Calculated properties

formula; space group; method; result; expt.
PdPtTe4; P2/m; r²SCAN+rVV10; "mass density 9.10 g/cm3; energy above the convex hull of competing phases 1 meV per atom; cohesive energy E_c 3.82 eV/atom; density of states at the Fermi energy 0.46 per eV per atom"; -
Heusler SmAg2In; -; r²SCAN; "mass density 9.20 g/cm3; energy above the convex hull of competing phases -30 meV per atom; density of states at the Fermi energy 0.33 per eV per atom"; -
NaAg3O2; Ibam; r²SCAN; "mass density 6.61 g/cm3; energy above the convex hull of competing phases -34 meV per atom; cohesive energy E_c 3.13 eV/atom"; -
C1 F1 La1 N2; #194; r²SCAN; "mass density 4.24 g/cm3; energy above the convex hull of competing phases 81 meV per atom; cohesive energy E_c 6.22 eV/atom"; -
NaPS3; R3c; r²SCAN; "mass density 1.93 g/cm3; energy above the convex hull of competing phases 69 meV per atom; cohesive energy E_c 3.29 eV/atom"; -
orthorhombic CuS; -; PBE; "mass density 4.62 g/cm3; energy above the convex hull of competing phases -25 meV per atom; cohesive energy E_c 3.49 eV/atom; density of states at the Fermi energy 0.30 per eV per atom"; "CuS (P63/mmc): cohesive energy 670.2 kJ/mol (298 K); CuS (covellite, P63/mmc): density 4.682 g/cm³ (X-ray)"
calcium nickel zinc silicide CaNiZnSi; #63; PBEsol; "mass density 4.63 g/cm3; density of states at the Fermi energy 0.58 per eV per atom"; -
layered LiTiO2; #166; PBEsol; "mass density 4.08 g/cm3; density of states at the Fermi energy 0.39 per eV per atom"; LiTiO2 (Fm-3m): density 3.8 g/cm³ (powder, cubic, disordered Li and Ti)
cesium tantalum tungsten oxide CsTaWO6; #160; r²SCAN; "mass density 7.54 g/cm3; energy above the convex hull of competing phases 301 meV per atom; cohesive energy E_c 6.16 eV/atom"; -
hafnium ruthenium boride Hf3RuB4; #47; r²SCAN; "mass density 12.08 g/cm3; energy above the convex hull of competing phases 48 meV per atom; cohesive energy E_c 7.24 eV/atom; density of states at the Fermi energy 0.25 per eV per atom"; -
B2 C2 Ir1 Li3; #166; r²SCAN; "mass density 5.96 g/cm3; cohesive energy E_c 5.33 eV/atom; density of states at the Fermi energy 0.151 per eV per atom"; -
Ag1 Nd3 Se7 Si1; #173; r²SCAN+rVV10; "mass density 6.28 g/cm3; energy above the convex hull of competing phases -43 meV per atom"; -
C2 Li1 N4 Sc1; #166; r²SCAN+D4; mass density 2.40 g/cm3; -
cesium magnesium manganese chloride Cs2MgMnCl6; #225; r²SCAN+U; "mass density 3.49 g/cm3; energy above the convex hull of competing phases 20 meV per atom"; -
P2 S6 Tl2; #71; r²SCAN+rVV10; "mass density 4.54 g/cm3; energy above the convex hull of competing phases -44 meV per atom; cohesive energy E_c 3.44 eV/atom"; -
Li-La-Pd compound Li2LaPd; #63; r²SCAN; "mass density 4.87 g/cm3; energy above the convex hull of competing phases 83 meV per atom; cohesive energy E_c 3.14 eV/atom; density of states at the Fermi energy 0.73 per eV per atom"; -